Simulation summary

[rev-vdW-DF2//r2SCAN+rVV10] SiI4 adsorbed on hydroxylated monoclinic HfO2(-111), with 2.3 terminal OH and 2.3 bridging OH per nm², coverage 0.76 per nm², intact (remark: not checked against measurements; partly dissociated, with a bond stretched by over 18%; at best metastable, as a reacted form is lower in r2SCAN+rVV10): adsorption energy (negative if bound) = -1.03 eV